DFT results

[r2SCAN meta-GGA] c-In2O3, F interstitial next to a Ge substitutional on In, charge 0, on the In site with 6 O at 2.18 Å (remark: such values missed their lab check, which had only other elements): initial-state In 3d binding-energy shift from the perfect crystal (one atom 2.0 Å from the defect's centre) = -0.03 eV, initial-state In 3d binding-energy shift from the perfect crystal (one atom 2.4 Å from the defect's centre) = -0.07 eV, initial-state In 3d binding-energy shift from the perfect crystal (one atom 3.5 Å from the defect's centre) = 0.13 eV, initial-state In 3d binding-energy shift from the perfect crystal (one atom 4.3 Å from the defect's centre) = -0.14 eV, initial-state In 3d binding-energy shift from the perfect crystal (one atom 5.6 Å from the defect's centre) = -0.23 eV